DFT results

We ran HSE06 without dispersion (on r2SCAN+rVV10's structures) on SiTe4O4F20 (space group #82) (scheme: MBD, parts: molecules) and found that its lattice energy (HSE06, no dispersion correction) is -38.2 kJ mol⁻¹.